Cs2GeBr6 in Fm-3m, (110) surface, 15.1 Å film; HISS+SOC; electron affinity (EA) 4.94 eV
trigonal MnNiSe2O8 in P-3m1, neutral missing Se atom (V_Se), calculated in a cell of 36 atoms; HSE06 (remark: not the ground state; doubtful); calculated widest band gap in the vicinity of the Fermi level 2.253 eV; calculated electronic gap between occupied and empty levels 2.253 eV; net spin magnetisation per cell 15 μ_B; largest atomic spin magnetic moment 3.894 μ_B
trigonal CsRb3Na2As2 in P3m1; LDA (remark: doubtful: it includes the strain energy of another functional's geometry); enthalpy of formation -0.37 eV/atom
Mg14YSc in P4/mmm, neutral O interstitial, 64-atom cell; r²SCAN; electronic DOS in a window of about ±0.4 eV centered on the Fermi energy 0.477 states/eV per atom
Pb3Sn2Se5, thin (010)-oriented layer, roughly 9 Å in thickness, corresponding to a {100} face of the cubic parent; GGA-PBEsol; lattice constant a 4.268 Å; b lattice parameter 21.37 Å; mean nearest-neighbour distance 2.929 Å; thickness between the outermost atoms 5.977 Å
InAl2P2As in I-4m2, (100) surface, 6.0 Å film; GGA-PBEsol; valence band maximum below the vacuum level 5.36 eV
alpha-Ga2O3 in R-3c, Ge substituting for O, 1 in 24; GGA-PBEsol; calculated electronic gap between occupied and empty levels 0.957 eV
β-platinum dioxide, (110) surface, thickness t = 9.5 Å; TASK; workfunction 6.87 eV